First-principles data

## Pd2GeSi (No. 31)
vdW-DF-cx results
remark: doubtful: it includes the strain energy of another functional's geometry
formation energy: -0.47 eV/atom

## InGa3PBi3 (No. 160)
PBE results
formation energy: -0.01 eV/atom